We ran DFT-r2SCAN on Co₂Ti₃Ge₄ in C2/m and found that its density of states within about 0.4 eV of the Fermi level is 0.653 states/eV per atom.